Computed values

Calculations on PdNi4 in C2/m, No. 12 with SevenNet-0 (machine-learned potential) yield a mean atomic volume of 11.8 A^3/atom.